* Sn2PbO6 in Cm, No. 8: HSE06 V/N 13.3 Å3/atom
* Cs2ZrBr3Cl3 in P1, No. 1: r²SCAN V/N 34.1 Å3/atom
* ordered Ba0.25Sr0.75Te in P4/mmm, No. 123: PBEsol V/N 37.7 Å3/atom
* ordered AuSeI0.25Br0.75 in P1, No. 1: PET-MAD-S 1.6 (machine-learned potential) V/N 30.2 Å3/atom
* SnPb3O4 in I4mm, No. 107: HSE06 V/N 21.0 Å3/atom
* ordered AlSCl0.5Br0.5 in Cm, No. 8, (010)-plane biaxial strain: +1.2%: rVV10 V/N 25.5 Å3/atom
* AgGaSeTe in Cc, No. 9, 3 GPa: PBEsol V/N 25.7 Å3/atom
* Ag2ZrCl6 in R-3, No. 148: LDA V/N 22.4 Å3/atom
* CsKScInCl6 in R3, No. 146: PET-MAD-S 1.6 (machine-learned potential) V/N 32.0 Å3/atom
* BaPbW2O8 in I-4m2, No. 119: PBEsol V/N 18.1 Å3/atom
* HfVTa4Nb4 in P-1, No. 2: PBEsol V/N 17.5 Å3/atom
* ordered InP0.4As0.4Sb0.2 in Cm, No. 8, +1.6% uniaxial deformation along [100]: optPBE-vdW V/N 30.2 Å3/atom